{"formula": "Cs2RbAuC4N4", "sg": "Cc", "xc": "DFT-HSE06", "enthalpy of formation [eV/atom]": -0.2}
{"formula": "francium cesium indium sulfide FrCsIn2S4", "sg": "C2, monoclinic", "xc": "PET-MAD-S 1.6 (machine-learned potential)", "enthalpy of formation [eV/atom]": -1.2}
{"formula": "Mg2ZrS3O", "sg": "Cm, monoclinic", "xc": "DFT-HSE06", "enthalpy of formation [eV/atom]": -1.9}
{"formula": "WCoAl5", "sg": "P4/mmm", "xc": "DFT-r2SCAN", "enthalpy of formation [eV/atom]": -0.2}
{"formula": "calcium gold arsenide CaAuAs", "sg": "P63mc, hexagonal", "xc": "DFT-HSE06", "remark": "doubtful: it includes the strain energy of another functional's geometry", "enthalpy of formation [eV/atom]": -0.9}
{"formula": "Cs2ZnGeCl6", "sg": "Fm-3m, cubic", "xc": "DFT-HSE06", "enthalpy of formation [eV/atom]": -1.5}
{"formula": "Ca2NCl", "sg": "R-3m, rhombohedral", "xc": "DFT-PBEsol", "enthalpy of formation [eV/atom]": -1.7}
{"formula": "A15 V3Sb", "xc": "rSCAN", "enthalpy of formation [eV/atom]": -0.3}
{"formula": "Zn3SSe2", "sg": "I-4m2, tetragonal", "xc": "DFT-PBEsol", "enthalpy of formation [eV/atom]": -0.7}
{"formula": "Pb5SSe3Te", "sg": "R3m, rhombohedral", "xc": "PET-OMat-S (machine-learned potential)", "enthalpy of formation [eV/atom]": -0.5}
{"formula": "Cs2KH6N3", "sg": "Cm, monoclinic", "xc": "revTPSS", "remark": "doubtful: it includes the strain energy of another functional's geometry", "enthalpy of formation [eV/atom]": -0.2}
{"formula": "MgLu2IrO6", "sg": "R-3", "xc": "DFT-PBEsol", "enthalpy of formation [eV/atom]": -2.5}
{"formula": "indium gallium aluminum antimonide InGa3Al4Sb8", "sg": "R3m, rhombohedral", "xc": "DFT-PBEsol", "enthalpy of formation [eV/atom]": -0.1}
{"formula": "Hf-Ga-Al compound HfGaAl", "sg": "P-6m2, hexagonal", "xc": "DFT-PBEsol", "enthalpy of formation [eV/atom]": -0.4}
{"formula": "Ta-V-Mo compound TaVMo2", "sg": "C2/m, monoclinic", "xc": "AM05", "enthalpy of formation [eV/atom]": -0.1}
{"formula": "strontium hafnium fluoride SrHfF6", "sg": "Fm-3m, cubic", "xc": "SevenNet-l3i5 (machine-learned potential)", "enthalpy of formation [eV/atom]": -4.0}
{"formula": "CdTlAs3O6", "sg": "R3, rhombohedral", "xc": "DFT-PBEsol", "enthalpy of formation [eV/atom]": -1.1}
{"formula": "titanium nitride Ti4N5", "sg": "I4/m, tetragonal", "xc": "DFT (LDA)", "enthalpy of formation [eV/atom]": -2.0}
{"formula": "cesium indium chloride CsIn4Cl5", "sg": "I4/m, tetragonal", "xc": "DFT-r2SCAN", "enthalpy of formation [eV/atom]": -1.2}
{"formula": "TlInS2-II", "sg": "R-3m, rhombohedral", "xc": "PET-OMAD-S (machine-learned potential)", "enthalpy of formation [eV/atom]": -0.6}
{"formula": "lithium mercury nitride Li4HgN2", "sg": "R-3m, rhombohedral", "xc": "DFT-PBEsol", "enthalpy of formation [eV/atom]": -0.3}
{"formula": "molybdenum niobium tantalum carbide MoNb2TaC4", "sg": "Pmmm, orthorhombic", "xc": "r2SCAN-L", "enthalpy of formation [eV/atom]": -0.5}
{"formula": "strontium lanthanum palladium phosphide SrLaPd2P2", "sg": "P-3m1, trigonal", "xc": "DFT-PBEsol", "enthalpy of formation [eV/atom]": -1.2}
{"formula": "molybdenum vanadium carbide Mo4V2C3", "sg": "P31m, trigonal", "xc": "mBEEF", "enthalpy of formation [eV/atom]": -0.2}
{"formula": "WMoRhRu", "sg": "Pmmm", "xc": "GAM", "enthalpy of formation [eV/atom]": 0.0}
{"formula": "HgZnSSe", "sg": "R3m, rhombohedral", "xc": "r2SCAN+SOC", "enthalpy of formation [eV/atom]": -0.5}
{"formula": "Al3BAs3Sb", "sg": "P3m1, trigonal", "xc": "AM05", "enthalpy of formation [eV/atom]": 0.0}
{"formula": "Sc-Zr-Ni compound ScZrNi2", "sg": "P4/mmm, tetragonal", "xc": "OFR2", "enthalpy of formation [eV/atom]": -0.4}
{"formula": "cesium potassium sulfide CsKS", "sg": "P42/mmc, tetragonal", "xc": "DFT-HSE06", "enthalpy of formation [eV/atom]": -1.1}
{"formula": "MgSiAsP", "sg": "I212121, orthorhombic", "xc": "r2SCAN+rVV10", "remark": "doubtful: it includes the strain energy of another functional's geometry", "enthalpy of formation [eV/atom]": -0.5}
{"formula": "zirconium nickel antimonide Zr2NiSb", "sg": "Amm2, orthorhombic", "xc": "r2SCAN+rVV10", "enthalpy of formation [eV/atom]": -0.6}
{"formula": "magnesium copper hafnium telluride MgCu2HfTe4", "sg": "I-42m, tetragonal", "xc": "r2SCAN+D3(BJ)", "enthalpy of formation [eV/atom]": -0.5}